Calculated properties

Q: What does r2SCAN+U give for Ca3Cr2Se6O18 [R-3c, no. 167]?
A: The minimum selenium–oxygen bond distance d_min is 1.66 Å, the minimum chromium–oxygen bond distance d_min is 1.98 Å and the minimum calcium–oxygen bond distance d_min is 2.43 Å.

Q: What does DFT (r2SCAN) give for Nb2Mg2AgO8 [P-1, no. 2]?
A: The minimum niobium–oxygen bond distance d_min is 1.80 Å, the minimum magnesium–oxygen bond distance d_min is 1.99 Å and the minimum silver–oxygen bond distance d_min is 2.10 Å.

Q: What does DFT (r2SCAN) give for In2AgBa8 [C2/m, no. 12]?
A: The minimum barium–indium bond distance d_min is 3.55 Å and the minimum barium–silver bond distance d_min is 3.56 Å.

Q: What does DFT (r2SCAN) give for ZnNbHf [Amm2, no. 38]?
A: The nearest-neighbour Nb–Nb distance is 2.77 Å and the minimum hafnium–zinc bond distance d_min is 2.81 Å.

Task: estimate the DFT (r2SCAN) result for GaCo2La2 [Immm, no. 71].
Answer: minimum cobalt–gallium bond distance d_min 2.48 Å and minimum lanthanum–cobalt bond distance d_min 2.95 Å

Q: What does DFT (r2SCAN) give for K2VO6P [P21/c, no. 14]?
A: The minimum phosphorus–oxygen bond distance d_min is 1.50 Å, the minimum vanadium–oxygen bond distance d_min is 1.62 Å and the minimum potassium–oxygen bond distance d_min is 2.61 Å.

Task: estimate the DFT (r2SCAN) result for LaNiPtGa2 [P4/nmm].
Answer: minimum nickel–gallium bond distance d_min 2.41 Å, minimum platinum–gallium bond distance d_min 2.56 Å and minimum lanthanum–nickel bond distance d_min 3.17 Å

Task: estimate the r2SCAN+rVV10 result for Ce3LiK4S8 [R-3m, no. 166].
Answer: minimum cerium–sulfur bond distance d_min 2.75 Å, minimum lithium–sulfur bond distance d_min 2.84 Å and minimum potassium–sulfur bond distance d_min 3.15 Å

Task: estimate the DFT (r2SCAN) result for TiHfSbAs [P-3m1, no. 164].
Answer: minimum titanium–arsenic bond distance d_min 2.56 Å, minimum hafnium–arsenic bond distance d_min 2.65 Å and minimum titanium–antimony bond distance d_min 2.83 Å

Task: estimate the DFT (r2SCAN) result for SnIn6Sr2 [P-3m1, no. 164].
Answer: nearest-neighbour In–In distance 3.02 Å, minimum indium–tin bond distance d_min 3.05 Å and minimum strontium–indium bond distance d_min 3.61 Å

Q: What does r2SCAN+U give for USr2Rb3O6 [C2/m, no. 12]?
A: The minimum uranium–oxygen bond distance d_min is 2.19 Å, the minimum strontium–oxygen bond distance d_min is 2.55 Å and the minimum rubidium–oxygen bond distance d_min is 2.86 Å.

Q: What does r2SCAN+rVV10 give for Y4Sb2Te [I-42d, no. 122]?
A: The minimum yttrium–antimony bond distance d_min is 3.05 Å and the minimum yttrium–tellurium bond distance d_min is 3.07 Å.

Task: estimate the DFT (r2SCAN) result for Ga2Mg3Ba [C2/m, no. 12].
Answer: nearest-neighbour Ga–Ga distance 2.50 Å, minimum magnesium–gallium bond distance d_min 2.78 Å and minimum barium–gallium bond distance d_min 3.51 Å

Q: What does DFT (r2SCAN) give for MoCr2Ni9 [P4/mmm]?
A: The minimum chromium–nickel bond distance d_min is 2.47 Å, the minimum molybdenum–nickel bond distance d_min is 2.51 Å and the nearest-neighbour Ni–Ni distance is 2.51 Å.

Q: What does DFT (r2SCAN) give for Pu2ZnF8 [C2/m, no. 12]?
A: The minimum zinc–fluorine bond distance d_min is 1.91 Å and the minimum plutonium–fluorine bond distance d_min is 2.22 Å.

Q: What does DFT (r2SCAN) give for In [P63/mmc, no. 194]?
A: The nearest-neighbour In–In distance is 3.32 Å.

Q: What does DFT (r2SCAN) give for Ir4Mn [I4/m, no. 87]?
A: The minimum manganese–iridium bond distance d_min is 2.69 Å.

Q: What does DFT (r2SCAN) give for Ga3CaBa3 [P63/mmc, no. 194]?
A: The nearest-neighbour Ga–Ga distance is 2.49 Å, the minimum barium–gallium bond distance d_min is 3.34 Å and the minimum calcium–gallium bond distance d_min is 3.70 Å.

Q: What does DFT (r2SCAN) give for Ni21Er2B6 [Fm-3m, no. 225]?
A: The minimum nickel–boron bond distance d_min is 2.08 Å, the nearest-neighbour Ni–Ni distance is 2.38 Å and the minimum erbium–nickel bond distance d_min is 2.51 Å.

Q: What does DFT (r2SCAN) give for BaPtGa3 [I4mm]?
A: The minimum platinum–gallium bond distance d_min is 2.57 Å and the minimum barium–gallium bond distance d_min is 3.39 Å.

Q: What does DFT (r2SCAN) give for HfCo2SiB [I4mm]?
A: The minimum cobalt–boron bond distance d_min is 2.07 Å, the minimum silicon–boron bond distance d_min is 2.14 Å and the minimum hafnium–boron bond distance d_min is 2.73 Å.

Task: estimate the r2SCAN+rVV10 result for CeRb2Te3 [C2/m, no. 12].
Answer: minimum cerium–tellurium bond distance d_min 3.11 Å and minimum rubidium–tellurium bond distance d_min 3.47 Å

Task: estimate the DFT (r2SCAN) result for Na4MnNp3N8 [P-1].
Answer: minimum neptunium–nitrogen bond distance d_min 1.97 Å, minimum manganese–nitrogen bond distance d_min 2.03 Å and minimum sodium–nitrogen bond distance d_min 2.45 Å

Q: What does r2SCAN+rVV10 give for C3H7NO2S [P212121]?
A: The minimum hydrogen–nitrogen bond distance d_min is 1.03 Å, the minimum carbon–hydrogen bond distance d_min is 1.09 Å, the minimum carbon–oxygen bond distance d_min is 1.25 Å and the minimum hydrogen–sulfur bond distance d_min is 1.36 Å.

Task: estimate the DFT (r2SCAN) result for SrCaO2H2Br2 [P3m1, no. 156].
Answer: minimum oxygen–hydrogen bond distance d_min 0.97 Å, minimum calcium–oxygen bond distance d_min 2.41 Å, minimum strontium–oxygen bond distance d_min 2.45 Å and minimum hydrogen–bromine bond distance d_min 2.84 Å

Q: What does DFT (r2SCAN) give for YPdPtIn [P-3m1]?
A: The minimum palladium–indium bond distance d_min is 2.74 Å, the minimum platinum–indium bond distance d_min is 2.76 Å and the minimum yttrium–platinum bond distance d_min is 2.96 Å.

Q: What does r2SCAN+rVV10 give for K3La3US8 [R-3m]?
A: The minimum uranium–sulfur bond distance d_min is 2.73 Å, the minimum lanthanum–sulfur bond distance d_min is 2.89 Å and the minimum potassium–sulfur bond distance d_min is 3.22 Å.

Q: What does DFT (r2SCAN) give for ZrNi6In [P4/mmm]?
A: The minimum nickel–indium bond distance d_min is 2.61 Å, the nearest-neighbour Ni–Ni distance is 2.61 Å and the minimum zirconium–nickel bond distance d_min is 2.62 Å.

Q: What does DFT (r2SCAN) give for PtPd3Ge [C2/m, no. 12]?
A: The minimum palladium–germanium bond distance d_min is 2.50 Å and the minimum platinum–germanium bond distance d_min is 2.51 Å.

Q: What does DFT (r2SCAN) give for Mg7H4P6O24 [P-1, no. 2]?
A: The minimum hydrogen–oxygen bond distance d_min is 1.01 Å, the minimum phosphorus–oxygen bond distance d_min is 1.51 Å and the minimum magnesium–oxygen bond distance d_min is 2.00 Å.

Task: estimate the DFT (r2SCAN) result for MgYCa2S4 [P2/m, no. 10].
Answer: minimum magnesium–sulfur bond distance d_min 2.68 Å, minimum yttrium–sulfur bond distance d_min 2.75 Å and minimum calcium–sulfur bond distance d_min 2.78 Å

Q: What does r2SCAN+U give for MnFe3Cr2(PO4)6 [P1]?
A: The minimum phosphorus–oxygen bond distance d_min is 1.49 Å, the minimum manganese–oxygen bond distance d_min is 1.88 Å, the minimum iron–oxygen bond distance d_min is 1.89 Å and the minimum chromium–oxygen bond distance d_min is 1.99 Å.